{"compound": "an extra O atom in amorphous Ru50Ti50", "system": "mean over cells, without zero-point energy", "method": "PBEsol on rescaled r2SCAN geometries", "remark": "not checked against measurements; for H in metallic glasses such barriers are mostly above the measured ones; a learned potential made the glass", "Ea,perm (per atom, vs. triplet O2 gas) [eV]": -2.54, "diffusion activation energy [eV]": 1.74}